Simulation summary

According to GGA-PBEsol, F substituting for O (5-fold site) in CoAuNa2O4 (Amm2, No. 38) (1-in-16 replacement) (remark: not the ground state) has a net spin moment of the cell of 9 μB and a largest spin moment on one atom of 2.300 μB.